gaseous Si(SiH3), name: (silyl)silicon / ωB97M-V//ωB97X-D3(BJ) / adiabatic IE: 7.49 eV
amorphous TiO2 surface with an OH density of 4.1 nm⁻², reaction butanal → C4H7O* + H* (as an enolate), 1.46 nm² cell, gas at 10 Pa / transition-state theory on r2SCAN+rVV10 (remark: this method missed its lab check on sticking probabilities; a by-product's leaving isn't counted; one patch of a glass that a learned potential made; the product can fall back, so it assumes a further step that takes 1 s; with estimated vibrations) / common logarithm of the net per-site reaction rate in s⁻¹ at 150 °C, competition from other reactions ignored: -8.6 / common logarithm of the net per-site reaction rate in s⁻¹ at 250 °C, competition from other reactions ignored: -9.5 / common logarithm of the net per-site reaction rate in s⁻¹ at 350 °C, competition from other reactions ignored: -10.3 / common logarithm of the net per-site reaction rate in s⁻¹ at 450 °C, competition from other reactions ignored: -10.8